DFT results

O8SnZr3 (space group I-42m, tetragonal), (112) slab, terminated by 2 O, with O beneath, from the bulk band edges
functional: DFT-HSE06
ionisation energy: 8.00 eV

hexagonal B2Ta, dilute N_B center
functional: DFT-r2SCAN
remark: with a chemical potential of -0.46 eV for the replaced atom
heat of solution with respect to the pure elemental solute: 3.39 eV

NbCoRuPt (space group Pmmm), (001) surface, ending in NbRu over CoPt and, on the other side, ending in CoPt over NbRu
functional: DFT-r2SCAN
surface energy averaged over both terminations: 2.76 J/m²
half the trace of the mean surface stress tensor (tensile positive): 2.4 N/m

KCuNpS3 (space group Cmcm), (010) surface, ending in K over 2 S
functional: DFT-r2SCAN
shift of the outer K atoms toward the vacuum, relative to the slab midplane: -0.45 angstrom

β-MoSi2, (10-10) slab, Mo-terminated, with 2 Si beneath, from the bulk band edges
functional: DFT-HSE06
conduction band minimum below the vacuum level: 2.98 eV

face-centered cubic Sm, (111) slab, Sm-terminated, with Sm beneath
functional: DFT-r2SCAN
shift of the outer Sm atoms toward the vacuum, relative to the slab midplane: -0.06 angstrom

BMnW (space group Pnma, orthorhombic), (210) slab, B-terminated, with W beneath
functional: DFT-r2SCAN
direction-averaged surface stress (tensile positive): 1.8 N/m

ordered Sr0.5Ca0.5Se (space group P4/nmm, tetragonal), Sr_i center
functional: r2SCAN+rVV10 with HSE06 band edges
remark: further charges may be stable
E(1+/2+) - E_VBM: 2.87 eV
E_CBM - E(1+/2+): 0.13 eV